Relaxed structures from a DFT study of the ligand transfer F* + B(CH3)3 → CH3* + BF(CH3)2, which hands CH3 to a top Al atom (originally bonded to 3 O and 3 F) on fluorinated α-Al2O3(0001), with 15.3 F per nm²

They can include metastable forms and reference structures, such as a clean host or a free molecule. Learned potentials proposed many of the starting structures, and made any amorphous part.

A slab (Al42BC3F42H9O42), relaxed in r2SCAN+rVV10 with the first 28 atoms held:
139
Lattice="12.5758 0 0 -6.2879 10.891 0 0 0 25" pbc="T T F"
F 10.91 0.639 6
F 1.387 1.123 6.001
F 3.873 1.349 6.001
F 6.419 2.195 6.001
F 9.472 2.679 6
F -0.618 2.905 6
F 1.928 3.751 6
F 4.981 4.235 6
F 7.466 4.461 6
F -2.563 5.307 6
F 0.489 5.791 6
F 2.975 6.017 6
F 5.521 6.863 6
F -4.002 7.347 6
F -1.516 7.573 6
F 1.03 8.419 6.001
F 4.082 8.903 6
F 6.568 9.129 6
F -3.462 9.975 6
F -0.409 10.459 6
F 2.077 10.684 6
Al 5.391 1.038 6.824
Al 0.899 2.593 6.824
Al 8.984 4.149 6.824
Al 4.492 5.705 6.824
Al 0.001 7.261 6.824
Al -4.491 8.817 6.824
Al 3.594 10.373 6.824
Al 2.696 0.519 7.153
Al 10.78 2.075 7.152
Al 6.289 3.63 7.153
Al 1.797 5.186 7.153
Al -2.694 6.742 7.153
Al 5.391 8.298 7.153
Al 0.899 9.854 7.153
O 4.28 0.076 8.066
O 6.778 0.556 8.066
O 9.605 0.924 8.066
O -0.212 1.632 8.066
O 2.287 2.112 8.066
O 5.113 2.48 8.066
O 7.873 3.188 8.066
O 10.371 3.668 8.065
O 0.622 4.036 8.066
O 3.382 4.744 8.066
O 5.88 5.223 8.065
O 8.706 5.591 8.066
O -1.11 6.3 8.066
O 1.388 6.78 8.066
O 4.215 7.147 8.065
O 6.975 7.856 8.066
O -3.103 8.335 8.066
O -0.276 8.703 8.066
O 2.483 9.411 8.065
O 4.982 9.891 8.066
O -4.768 10.259 8.066
Al 0.001 0.001 8.882
Al 8.086 1.556 8.881
Al 3.594 3.111 8.881
Al -0.898 4.668 8.881
Al 7.187 6.224 8.881
Al 2.696 7.779 8.88
Al -1.796 9.335 8.881
Al 5.391 1.037 9.425
Al 0.899 2.593 9.425
Al 8.983 4.149 9.425
Al 4.492 5.704 9.425
Al 0.001 7.261 9.426
Al -4.49 8.817 9.426
Al 3.594 10.373 9.425
O 8.361 0.112 10.241
O 11.189 0.482 10.242
O 1.112 0.961 10.241
O 3.87 1.669 10.241
O 6.697 2.038 10.242
O 9.197 2.517 10.239
O -0.621 3.224 10.242
O 2.206 3.594 10.242
O 4.706 4.073 10.242
O 7.463 4.78 10.242
O -2.286 5.15 10.242
O 0.214 5.628 10.242
O 2.971 6.335 10.24
O 5.8 6.705 10.239
O 8.299 7.185 10.242
O -1.519 7.892 10.242
O 1.308 8.262 10.242
O 3.807 8.741 10.24
O 6.564 9.447 10.243
O -3.182 9.817 10.24
O -0.683 10.296 10.242
Al 2.697 0.519 11.161
Al 10.78 2.074 11.161
Al 6.288 3.631 11.163
Al 1.797 5.186 11.163
Al -2.694 6.742 11.163
Al 5.39 8.295 11.158
Al 0.9 9.854 11.163
Al 0.001 -0.001 11.479
Al 8.085 1.557 11.475
Al 3.594 3.112 11.477
Al -0.898 4.667 11.477
Al 7.187 6.223 11.476
Al 2.696 7.778 11.475
Al -1.795 9.336 11.477
F 7.059 0.4 12.312
F 9.601 1.241 12.302
F -0.485 1.467 12.312
F 2.564 1.956 12.31
F 5.108 2.799 12.311
F 7.6 3.025 12.31
F -1.926 3.512 12.311
F 0.617 4.353 12.311
F 3.108 4.58 12.311
F 6.158 5.069 12.311
F 8.701 5.911 12.312
F -1.384 6.136 12.311
F 1.668 6.624 12.311
F 4.213 7.457 12.298
F 6.701 7.693 12.31
F -2.825 8.181 12.311
F -0.28 9.022 12.311
F 2.213 9.247 12.312
F 5.254 9.735 12.312
F -4.768 10.572 12.302
F -2.28 10.805 12.309
H 2.969 10.645 14.701
H 0.474 0.222 14.832
H 10.535 0.989 14.832
H 7.157 9.375 14.784
H 5.218 7.558 14.88
H 3.516 8.071 14.977
C 10.189 0.023 15.205
B 4.979 9.775 15.188
C 6.508 10.129 15.235
C 4.529 8.277 15.329
H 9.918 0.177 16.26
H -5.79 10.162 16.298
H 4.526 8.054 16.406

A slab (Al42BC3F42H9O42), relaxed in r2SCAN+rVV10 with the first 28 atoms held:
139
Lattice="12.5758 0 0 -6.2879 10.891 0 0 0 25" pbc="T T F"
F 10.91 0.639 6
F 1.387 1.123 6.001
F 3.873 1.349 6.001
F 6.419 2.195 6.001
F 9.472 2.679 6
F -0.618 2.905 6
F 1.928 3.751 6
F 4.981 4.235 6
F 7.466 4.461 6
F -2.563 5.307 6
F 0.489 5.791 6
F 2.975 6.017 6
F 5.521 6.863 6
F -4.002 7.347 6
F -1.516 7.573 6
F 1.03 8.419 6.001
F 4.082 8.903 6
F 6.568 9.129 6
F -3.462 9.975 6
F -0.409 10.459 6
F 2.077 10.684 6
Al 5.391 1.038 6.824
Al 0.899 2.593 6.824
Al 8.984 4.149 6.824
Al 4.492 5.705 6.824
Al 0.001 7.261 6.824
Al -4.491 8.817 6.824
Al 3.594 10.373 6.824
Al 2.695 0.519 7.153
Al 10.78 2.075 7.153
Al 6.289 3.63 7.153
Al 1.797 5.186 7.153
Al -2.694 6.742 7.153
Al 5.39 8.298 7.153
Al 0.899 9.854 7.152
O 4.28 0.077 8.066
O 6.778 0.556 8.066
O 9.605 0.924 8.065
O -0.211 1.632 8.066
O 2.287 2.112 8.066
O 5.114 2.48 8.066
O 7.873 3.188 8.066
O 10.371 3.668 8.066
O 0.622 4.036 8.065
O 3.382 4.744 8.066
O 5.88 5.224 8.066
O 8.706 5.592 8.066
O -1.11 6.3 8.066
O 1.389 6.78 8.066
O 4.215 7.147 8.066
O 6.975 7.856 8.066
O -3.103 8.335 8.066
O -0.276 8.703 8.066
O 2.483 9.412 8.066
O 4.981 9.891 8.066
O -4.768 10.259 8.066
Al 0.001 0 8.881
Al 8.085 1.556 8.88
Al 3.594 3.112 8.881
Al -0.897 4.668 8.881
Al 7.187 6.224 8.881
Al 2.695 7.78 8.881
Al -1.796 9.336 8.881
Al 5.391 1.037 9.426
Al 0.9 2.593 9.426
Al 8.984 4.15 9.426
Al 4.492 5.705 9.426
Al 0.001 7.261 9.426
Al -4.491 8.817 9.426
Al 3.594 10.372 9.425
O 8.362 0.113 10.242
O 11.189 0.483 10.241
O 1.113 0.962 10.242
O 3.871 1.669 10.243
O 6.697 2.038 10.242
O 9.197 2.517 10.241
O -0.621 3.225 10.24
O 2.206 3.594 10.242
O 4.706 4.073 10.242
O 7.463 4.781 10.242
O -2.285 5.152 10.241
O 0.214 5.629 10.242
O 2.972 6.336 10.242
O 5.798 6.706 10.242
O 8.299 7.185 10.242
O -1.519 7.892 10.243
O 1.308 8.262 10.242
O 3.807 8.74 10.241
O 6.564 9.448 10.241
O -3.183 9.818 10.24
O -0.683 10.296 10.242
Al 2.696 0.518 11.162
Al 10.78 2.075 11.159
Al 6.288 3.631 11.163
Al 1.797 5.186 11.163
Al -2.694 6.743 11.164
Al 5.39 8.297 11.161
Al 0.899 9.854 11.163
Al 0.002 0.001 11.478
Al 8.085 1.556 11.476
Al 3.593 3.111 11.477
Al -0.898 4.669 11.476
Al 7.187 6.225 11.477
Al 2.696 7.779 11.476
Al -1.795 9.335 11.476
F 7.058 0.401 12.312
F 9.6 1.245 12.313
F -0.486 1.472 12.308
F 2.565 1.956 12.312
F 5.109 2.799 12.311
F 7.6 3.025 12.311
F -1.936 3.515 12.3
F 0.616 4.354 12.31
F 3.107 4.579 12.312
F 6.159 5.069 12.311
F 8.702 5.911 12.311
F -1.384 6.136 12.311
F 1.667 6.624 12.311
F 4.21 7.466 12.31
F 6.699 7.693 12.311
F -2.824 8.181 12.311
F -0.28 9.022 12.311
F 2.21 9.248 12.311
F 5.255 9.737 12.306
F -4.769 10.573 12.305
F -2.281 10.805 12.31
H 10.832 2.824 14.729
H 5.799 10.518 14.718
H 0.946 0.654 14.787
H -0.015 3.111 14.86
C 0.12 0.259 15.381
C -0.894 2.798 15.426
B 11.733 1.337 15.988
H -5.772 10.46 16.132
H -1.128 3.549 16.187
C 10.766 0.93 17.153
H 9.843 1.513 17.192
H 4.238 10.756 17.193
H 11.3 1.156 18.087

A slab (Al42CF41H3O42), relaxed in r2SCAN+rVV10 with the first 28 atoms held:
129
Lattice="12.5758 0 0 -6.2879 10.891 0 0 0 25" pbc="T T F"
F 10.91 0.639 6
F 1.387 1.123 6.001
F 3.873 1.349 6.001
F 6.419 2.195 6.001
F 9.472 2.679 6
F -0.618 2.905 6
F 1.928 3.751 6
F 4.981 4.235 6
F 7.466 4.461 6
F -2.563 5.307 6
F 0.489 5.791 6
F 2.975 6.017 6
F 5.521 6.863 6
F -4.002 7.347 6
F -1.516 7.573 6
F 1.03 8.419 6.001
F 4.082 8.903 6
F 6.568 9.129 6
F -3.462 9.975 6
F -0.409 10.459 6
F 2.077 10.684 6
Al 5.391 1.038 6.824
Al 0.899 2.593 6.824
Al 8.984 4.149 6.824
Al 4.492 5.705 6.824
Al 0.001 7.261 6.824
Al -4.491 8.817 6.824
Al 3.594 10.373 6.824
Al 6.285 3.63 7.148
Al 1.801 5.182 7.148
Al -2.69 6.743 7.146
Al 0.895 9.856 7.145
Al 2.674 0.513 7.166
Al 10.8 2.057 7.16
Al 5.397 8.324 7.162
O 9.572 0.936 8.043
O 2.309 2.132 8.041
O 6.987 7.823 8.038
O 4.278 0.077 8.073
O 6.766 0.554 8.064
O -0.2 1.632 8.081
O 5.119 2.484 8.07
O 7.863 3.198 8.065
O 10.369 3.666 8.072
O 0.633 4.046 8.06
O 3.39 4.753 8.07
O 5.88 5.226 8.077
O 8.717 5.587 8.072
O -1.111 6.293 8.075
O 1.387 6.777 8.069
O 4.223 7.152 8.083
O -3.092 8.32 8.07
O -0.28 8.697 8.071
O 2.464 9.413 8.056
O 4.972 9.898 8.088
O -4.763 10.245 8.086
Al 8.06 1.56 8.863
Al 3.598 3.114 8.877
Al -0.882 4.653 8.868
Al 7.196 6.224 8.856
Al 2.686 7.79 8.862
Al -1.799 9.337 8.876
Al 0.016 0.001 9.133
Al 5.376 1.035 9.43
Al 0.928 2.563 9.403
Al 8.979 4.157 9.407
Al 4.499 5.706 9.429
Al -0.001 7.25 9.429
Al -4.487 8.812 9.399
Al 3.587 10.412 9.387
O 8.343 0.117 10.233
O 11.13 0.497 10.207
O 1.162 1.004 10.218
O 9.166 2.531 10.222
O -0.603 3.206 10.218
O 2.219 3.603 10.236
O 7.459 4.779 10.242
O 2.984 6.343 10.249
O 3.757 8.772 10.216
O 6.595 9.351 10.191
O -0.684 10.29 10.244
O 3.87 1.668 10.251
O 6.688 2.035 10.251
O 4.715 4.081 10.254
O -2.285 5.109 10.277
O 0.217 5.617 10.255
O 5.812 6.73 10.288
O 8.317 7.169 10.257
O -1.513 7.873 10.268
O 1.3 8.25 10.253
O -3.184 9.796 10.254
Al 10.749 2.023 10.968
Al 5.341 8.411 10.969
Al 2.601 0.506 11.128
Al 6.284 3.623 11.165
Al 1.817 5.177 11.156
Al -2.669 6.718 11.169
Al 0.9 9.85 11.156
Al 7.21 6.209 11.441
Al 8.096 1.545 11.47
Al 3.585 3.08 11.473
Al -0.871 4.61 11.471
Al 2.702 7.773 11.468
Al -1.8 9.348 11.469
F 4.282 7.514 12.248
F 7.086 0.394 12.329
F 9.661 1.226 12.257
F 2.543 1.93 12.323
F 5.108 2.81 12.327
F 7.612 3.017 12.313
F -1.721 3.293 12.32
F 0.648 4.339 12.314
F 3.119 4.558 12.317
F 6.186 5.097 12.329
F 8.7 5.906 12.329
F -1.395 6.055 12.344
F 1.707 6.612 12.331
F -2.813 8.17 12.341
F -0.287 9.035 12.321
F 2.219 9.235 12.316
F -2.302 10.809 12.299
F 5.365 9.652 12.436
F -4.692 10.434 12.443
F 6.881 7.75 12.464
Al 6.849 9.369 13.278
C 6.979 9.276 15.177
H -4.717 8.702 15.48
H 6.104 8.793 15.616
H -5.505 10.268 15.624
